Computed values

compound	system	method	remark	Eem^vert (e⁻ capture, initial q = +2) [eV]	vertical absorption energy for exciting an electron from the defect at charge +1 to the conduction band [eV]
monoclinic HfO2	Ag_i, μ_tot(q = +2) = 1 μB, μ_tot(q = +1) = 0 μB	HISS	such values missed their lab check	2.97	6.17